breakup of the free NiF(OH)⁻ ion into separated NiF and OH⁻ fragments; ωB97M-V//ωB97X-D3(BJ) (remark: not checked against measurements); dissociation energy at 0 K 4.22 eV
4H-SiC, point defect Bᵢ; HSE06 hybrid DFT (remark: a lower state may be missing; this method missed its lab check); highest thermodynamically stable charge state 3 e; q_min (lowest stable charge state) -1 e
reaction Ir(C2H4)2(Cp)* + H* → Ir(C2H4)2* + CpH* on Ir(211); optB88-vdW//rev-vdW-DF2 (remark: the same calculation in rev-vdW-DF2 missed its lab check; the path may rise further; a lower path, on which other bonds change too, may exist; only an estimate, as no saddle converged); transition-state energy relative to the separately adsorbed reactants 1.12 eV
cyclo[C(C(C)(CH₃))CHCHC(CH₂)CHCH](ads) → cyclo[C(C(C)(CH₂))CHCHC(CH₂)CHCH](ads) + H(ads) on Ru(0001); r2SCAN+rVV10//rev-vdW-DF2 (remark: the same calculation in rev-vdW-DF2 missed its lab check); Ea from the adsorbed reactant 0.79 eV